We ran DFT-r2SCAN on Ti4Ta2Nb2W (space group P-1) and found that its electrons per atom (filled shells, Ti 3d) is 2.8, its band centre from the Fermi level (filled shells, Ti 3d) is -1.28 eV, its electrons per atom (filled shells, Ta 5d) is 4.1, its band centre from the Fermi level (filled shells, Ta 5d) is -1.77 eV, its electrons per atom (filled shells, Nb 4d) is 4.5 and its band centre from the Fermi level (filled shells, Nb 4d) is -1.60 eV.

When Ba3PbTe4 (space group Pmmm) is calculated with r2SCAN+rVV10 shifted to the HSE06 gap, the refractive index at long wavelengths is 2.71, the electronic permittivity is 7.35, the refractive index at 589 nm is 3.34, the birefringence at long wavelengths is 0.160, the birefringence at 589 nm is 0.909 and the onset of direct absorption at 1 per μm is 2.20 eV.

When Au3Bi (space group #194) is calculated with DFT-r2SCAN, the plasma frequency is 5.27 eV, the rms Fermi velocity is 8.64 ×10⁵ m/s, the resistivity times mean free path is 16.1 ×10⁻¹⁶ Ω m², the lowest plasma frequency is 5.18 eV, the highest plasma frequency is 5.43 eV and the resistivity times mean free path along best axis is 15.5 ×10⁻¹⁶ Ω m².

We ran DFT-r2SCAN on NdCuGa3 (space group I4mm) and found that its absorption of a small sphere in water (400 to 700 nm) is 12 μm²/μm³ and its absorption of a small sphere in water (700 to 1350 nm) is 4.5 μm²/μm³.